ωB97X-D3(BJ) gives the transition state of the gas-phase protolysis SiHF2N(CH3)2 + HF → SiF3N(CH3)2 + H2 (singlet path) an incipient H–H bond length of 0.99 angstrom and a Mayer bond-order index for the developing H-H bond of 0.43.